Computed values

Q: What does GGA-PBE give for GaTaO4 in Cmc2_1, No. 36 ((010) biaxial strain, ε = -1%)?
A: The lattice constant a is 3.690 Å, the lattice constant b is 16.30 Å, the lattice constant c is 5.120 Å, the density is 6.784 g/cm³, the mean distance to the nearest neighbour is 1.904 Å and the shortest distance from Ga to its first shell of neighbours is 1.898 Å.

Q: What does PBE+U give for CdNi2Nb2O9 in Cmc2_1, No. 36?
A: The lattice constant a is 23.90 Å, the lattice constant b is 5.396 Å and the lattice constant c is 5.487 Å.

Q: What does r²SCAN give for Hf6CN3 in Pm (-1.5% biaxial strain in the (100) plane)?
A: The lattice constant a is 5.611 Å, the lattice constant b is 3.173 Å, the lattice constant c is 7.879 Å, the density is 13.68 g/cm³, the mean distance to the nearest neighbour is 2.240 Å and the shortest distance from Hf to its first shell of neighbours is 2.233 Å.

Q: What does GGA-PBEsol give for WSiC2 in P3m1?
A: The lattice constant a is 3.090 Å, the lattice constant c is 5.588 Å, the density is 8.480 g/cm³ and the mean distance to the nearest neighbour is 1.931 Å.